DFT results

At the PET-OMAD-S+D3(BJ) (machine-learned potential) level, Ga2AlN3 (P63mc, hexagonal) shows an energy difference ΔE with respect to the P3m1 arrangement having 33% dissimilar-atom pairs of 0.256 meV atom⁻¹.
According to optB86b-vdW, HfTi3Si4 (Pm, monoclinic) (ε_biax = -1% in the (001) plane) has a DOS within ~0.2 eV of E_F of 0.301 states/eV per atom.
At the MACE-MPA-0 (machine-learned potential) level, HfZr2TiO8 (Amm2, orthorhombic) (at a pressure of 12 GPa) shows a volume of 10.6 Å³/atom.
According to r²SCAN, VHfTaC3 (P3m1, trigonal) has a DOS within ~0.4 eV of E_F of 0.315 states/eV per atom.
According to revPBE, GaBSb2 (P3m1, trigonal) (cell parameters taken from InBSb2) has a DOS within ~0.2 eV of E_F of 0.137 states/eV per atom.
According to LDA, La2ScAlO6 (R-3) (on the lattice of La2LuAlO6) has a mean nearest-neighbour distance of 2.048 angstrom and an average distance from the Sc site to its 6 nearest neighbors of 2.093 angstrom.
At the RPBE level, CuBiF4 (Cmmm, orthorhombic) (at a pressure of 12 GPa) shows a calculated VBM–CBM gap of 0.00 eV.
At the PET-OMAD-S (machine-learned potential) level, CoSbS (P213) (-0.5% uniaxial strain along [001]) shows an elastic strain energy of 0.311 meV atom⁻¹ and an applied uniaxial stress (σ > 0 for tension) of -1.249 GPa.
At the GGA-PBEsol level, Ag (Fm-3m) shows a bulk elastic modulus of 120 GPa. Experimentally, it has a bulk modulus of 100.7 GPa (298 K, isothermal).
According to r²SCAN, Cu2MnSnO4 (I-42m, tetragonal) has a maximum local spin moment of 4.375 Bohr magnetons.
At the r²SCAN level, TaW4Mo3 (Cmmm) shows a unit-cell parameter a of 3.182 angstrom, a unit-cell parameter b of 4.514 angstrom, a unit-cell parameter c of 17.93 angstrom, a ρ_calc of 15.53 g/cm^3, a mean nearest-neighbour distance of 2.734 angstrom and a shortest Mo nearest-neighbour distance of 2.725 angstrom.
According to LDA, ScN (Fm-3m, cubic) (cell parameters taken from InN) has a speed of sound (longitudinal, polycrystalline) of 8.456 km s⁻¹, a S-wave velocity of the polycrystalline material of 5.489 km s⁻¹ and a Debye temperature (elastic) of 773.6 K. Measurements on unstrained ScN (Fm-3m) find a Debye temperature of 721 K.
According to B3LYP, Sc2Ge2Te5 (P-3m1) (-1% biaxial strain in the (0001) plane) has a calculated VBM–CBM gap of 1.53 eV.
According to GGA-PBE, CdZnS2 (Pmn21, orthorhombic) (remark: without LO-TO splitting) has a highest Γ-point phonon frequency of 306 cm^-1.
According to r²SCAN, LiIn3 (P63/mmc, hexagonal) has a heat of formation of -0.19 eV per atom.
According to GGA-PBE, InGaAs2 (P3m1) has a volume of 26.7 Å³/atom.
At the HSE06@PBE level, Cs2FCl (R-3m, rhombohedral) (ε_biax = -1.2% in the (0001) plane) shows a calculated minimum vertical band gap of 6.314 eV.
At the rev-vdW-DF2 level, a sheet of InGaSe2 (+0.75% biaxial strain in its plane) (remark: doubtful) shows an electron affinity (EA) of 4.91 eV.
At the GGA-PBE level, PbSn (R-3m, rhombohedral) (ε_biax = -3% in the (10-10) plane) shows a DOS within ~0.2 eV of E_F of 0.533 states/eV per atom, a Fermi-surface average of v_F of 12.97 10⁵ m/s and an average in-plane stress (σ_xx + σ_yy)/2 (tensile > 0) of -0.832 GPa.
According to HSE06@PBE, K2SnCl6 (P4/mnc, tetragonal) (cell parameters taken from K2SnBr6) has a calculated VBM–CBM gap of 4.09 eV.
At the GGA-PBE level, HfMo5CN5 (P3m1, trigonal) (ε_biax = -1.5% in the (0001) plane) shows a DOS within ~0.4 eV of E_F of 0.405 states/eV per atom, an elastic strain energy of 9.601 meV atom⁻¹ and an average in-plane stress (σ_xx + σ_yy)/2 (tensile > 0) of -9.912 GPa.
At the GGA-PBEsol level, InGaN2 (R3m) shows a volume of 13.4 Å³/atom.
According to HSE06@PBE, Si2GeO6 (C2, monoclinic) (ε_biax = +1.5% in the (001) plane) has a calculated minimum vertical band gap of 6.624 eV.
At the MACE-MPA-0 (machine-learned potential) level, NaGdSSe (R3m) (+3% biaxial strain in the (0001) plane, other dimensions held) shows an elastic strain energy of 14.34 meV atom⁻¹ and an average in-plane stress (σ_xx + σ_yy)/2 (tensile > 0) of 2.881 GPa.
At the r²SCAN+D3(BJ) level, a freestanding sheet of CuO (cell parameters taken from SnO) shows a work function Φ of 5.86 eV.
At the revPBE level, Zr3TiO8 (P-4m2, tetragonal) (at a pressure of 2.5 GPa) shows a volume of 11.3 Å³/atom.
According to MACE-MPA-0 (machine-learned potential), FeGa2 (P4/mmm) has a volume of 14.8 Å³/atom.
At the SevenNet-l3i5 (machine-learned potential) level, CaPbZr2O6 (P4/mmm, tetragonal) shows a volume of 14.7 Å³/atom.
At the GGA-PBEsol level, InGaAl2O6 (Cm, monoclinic) (ε_biax = +1.5% in the (010) plane) shows a volume of 11.1 Å³/atom.
According to PET-OMAD-S (machine-learned potential), Sr2ScVO6 (P4/mmm, tetragonal) has a C44 of 71.85 GPa.
At the GGA-PBE level, Ta2CS (R-3m, rhombohedral) shows a bulk elastic modulus of 206 GPa.
According to GGA-PBEsol, WRe7 (Pmmm, orthorhombic) has a DOS within ~0.2 eV of E_F of 0.804 states/eV per atom.